DFT results

Compound & Symmetry & System & Theory & Result \\
\hline
body-centered cubic gold & - & - & revPBE & average vF 13.85 10⁵ m/s; C11 114.8 GPa; C12 114.7 GPa \\
MoO9W2 & Cmmm & +1% [010] uniaxial strain & PBEsol & volume 15 Å³ per atom \\